First-principles data

Within HSE06, Ba₂SrCl₆ (space group No. 189) is found to have a calculated least direct gap of 5.65 eV.
Li₂V₅F₁₂ (space group No. 12) was studied in r²SCAN+rVV10, where its calculated least direct gap equals 2.19 eV.
KTl₂GaF₆ (space group No. 148) was studied in HSE06, where its calculated least direct gap equals 5.80 eV.
Within HSE06, PoOS (space group No. 129) is found to have a calculated least direct gap of 1.71 eV.
Within r²SCAN, Sr₄O(PO₄)₂ (space group No. 121) is found to have a calculated least direct gap of 3.97 eV.
Within r²SCAN+rVV10, (PH₂Cl)(PCl₃)(POCl₃)·H₂O (space group No. 1) is found to have a calculated least direct gap of 3.45 eV.
Within HSEsol, Y₄Ge₂BrCl₃ (space group No. 6) is found to have a calculated least direct gap of 0.46 eV, a density of 4.13 g/cm³ and an energy above competing phases of 0 meV/atom.
Within HSE06, LiBaAs (space group No. 194) is found to have a calculated least direct gap of 1.54 eV.
Within HSE06, TlCoMn₃O₈ (space group No. 164) is found to have a calculated least direct gap of 3.26 eV.
NaCuTe (space group No. 216) was studied in HSE06, where its calculated least direct gap equals 1.69 eV.
Within r²SCAN, AcF₃ (space group No. 194) is found to have a calculated least direct gap of 7.82 eV.
Within HSE06, KNi2AlO6 (space group Cmcm) is found to have a calculated least direct gap of 3.43 eV.
LuBiF6 (space group P-6) was studied in HSE06, where its calculated least direct gap equals 7.24 eV.
Within HSE06, Bi2S3 (space group Pnma) is found to have a calculated least direct gap of 1.83 eV. In experiments on Bi2S3 (Pnma), the smallest direct gap is 1.7 eV (electrodeposited film).
CuCl2 (space group I-42d) was studied in r²SCAN, where its calculated least direct gap equals 0.89 eV.
Be2CoMnO4 (space group Pc) was studied in r²SCAN+U, where its calculated least direct gap equals 3.22 eV.